First-principles data

| compound | symmetry | case | method | remark | result | lab value |
|---|---|---|---|---|---|---|
| Zn4Cu3Mn | P4/mmm, tetragonal | (100)-plane biaxial strain: -0.75% | DFT-PBEsol | - | lattice parameter c 13.55 angstrom; calculated density 8.523 g/cc; mean nearest-neighbour distance 2.547 angstrom; shortest Zn–X distance (X in the first shell) 2.542 angstrom; maximum first-shell Zn–neighbour separation r_max 2.722 angstrom; out-of-plane strain normal to (100) 0.875 % | - |
| Lu3O | P63/mcm, hexagonal | (10-10)-plane biaxial strain: +0.8% | DFT-r2SCAN | - | lattice parameter c 5.596 angstrom; calculated density 10.35 g/cc; mean nearest-neighbour distance 2.366 angstrom; shortest Lu–X distance (X in the first shell) 2.360 angstrom; maximum first-shell Lu–neighbour separation r_max 2.386 angstrom; out-of-plane strain normal to (10-10) -0.571 % | - |
| downeyite (selenium dioxide) | - | uniaxial strain ∥ [100]: -2.4% | r2SCAN+D3(BJ) | - | lattice parameter c 5.071 angstrom; calculated density 4.270 g/cc; mean nearest-neighbour distance 1.694 angstrom; shortest O–X distance (X in the first shell) 1.638 angstrom; maximum first-shell O–neighbour separation r_max 1.809 angstrom; average transverse strain 0.790 % | unstrained SeO2 (selenolite, tetragonal, P42/mbc): density = 4.161 g/cm³ (299 K, X-ray diffraction); unstrained SeO2 (tetragonal, P42/mbc): a = 8.35, c = 5.05 Å |
| CuLi8 | I4/mmm, tetragonal | (100)-plane biaxial strain: +2% | DFT-r2SCAN | doubtful | lattice parameter c 4.214 angstrom; shortest Cu–X distance (X in the first shell) 2.768 angstrom; maximum first-shell Cu–neighbour separation r_max 2.855 angstrom | - |